Calculated properties

Fe5Al6 (space group Immm), -0.5% biaxial strain in the (010) plane | PET-OMat-S (machine-learned potential) | energy difference ΔE with respect to the unstrained lattice: 0.433 meV atom⁻¹ | average in-plane normal stress (+ tensile, − compressive): -1.072 GPa
ε-Cu3Sn (space group Pmmn, no. 59), shear strain of +1.5% between the [010] and [100] directions | PET-OMat-S (machine-learned potential) | energy difference ΔE with respect to the unstrained lattice: 0.500 meV atom⁻¹ | shearing stress (τ): 0.771 GPa
lutetium scandium germanide (Lu3ScGe4) (space group Cm, no. 8), -2% equibiaxial strain in (010) | MACE-MPA-0 (machine-learned potential) | energy difference ΔE with respect to the unstrained lattice: 9.170 meV atom⁻¹ | average in-plane normal stress (+ tensile, − compressive): -3.629 GPa
chromium carbide (Cr2C) (space group Fddd, no. 70), -4.5% equibiaxial strain in (001) | MACE-MPA-0 (machine-learned potential) | energy difference ΔE with respect to the unstrained lattice: 90.29 meV atom⁻¹ | average in-plane normal stress (+ tensile, − compressive): -38.76 GPa